Calculated properties

- SrPt₂ZnIn (space group I4̄m2), Hg_Zn, on 1 of 5 sublattice sites: vdW-DF3-opt1 (remark: doubtful: it includes the strain energy of another functional's geometry) substitution energy 0.44 eV
- BaAg₃Te₃ (space group R3̄), I_Te, on 1 of 12 sublattice sites: DFT (r2SCAN) density of states within about 0.4 eV of the Fermi level 0.489 states/eV per atom
- RuCo₄Si₅ (space group P4/mmm), (110) surface, t_film = 8.0 Å: hybrid DFT (HSE06) work function 4.78 eV
- LaAg₂Zn (space group R3̄m), (101̄0) surface, t_film = 7.9 Å: hybrid DFT (HSE06) work function 3.20 eV
- NbVO₅ (space group P4/nmm), neutral vanadium self-interstitial, 28-atom supercell, elemental reference states: DFT-PBEsol (remark: doubtful) defect formation energy -0.96 eV
- BeGeSb₂ (space group I4̄2d), (110) surface, t_film = 8.2 Å: DFT (r2SCAN) surface energy 0.76 J/m²
- SrCaF₂ (space group R3̄m), (112̄0) surface, t_film = 12.3 Å: DFT (LDA) (remark: doubtful: it includes the strain energy of another functional's geometry) surface energy 0.77 J/m²
- V₇Ni (space group Im3̄m), neutral Va_Ni, 32-atom supercell, Ni-rich conditions: MACE-MPA-0 (machine-learned potential) defect formation energy 2.93 eV
- HfZr₄C₅ (space group I4/mmm): HISS calculated band gap 0.00 eV
- YPdAuIn (space group F4̄3m), (110) surface, t_film = 9.6 Å: r²SCAN+SOC density of states within about 0.2 eV of the Fermi level 0.572 states/eV per atom
- BaSnS₃ (space group Pnma), (001) surface, t_film = 7.3 Å: hybrid DFT (HSE06) mean distance to the nearest neighbour 2.615 Å, distance between the film's outermost nuclei 5.992 Å, shortest distance between two atoms 2.408 Å
- Nb3V (space group Fm-3m), neutral Nb vacancy (next to 8 Nb), 32-atom cell, V-rich: DFT (r2SCAN) defect formation energy 1.59 eV
- Cs₂NaScH₆ (space group Fm3̄m): N12-SX calculated band gap 4.27 eV
- La₂RuIrP₂O₂ (space group P4̄m2), neutral P_Ir, 32-atom supercell, elemental reference states: hybrid DFT (HSE06) (remark: doubtful: it includes the strain energy of another functional's geometry) defect formation energy 3.49 eV
- Au₂GeBi₂ (space group P1̄), (001) surface, t_film = 9.0 Å: HSE12s calculated band gap 0.00 eV
- AuIn₈ (space group I4/mmm), (101) surface, t_film = 8.2 Å: DFT-PBEsol work function 3.95 eV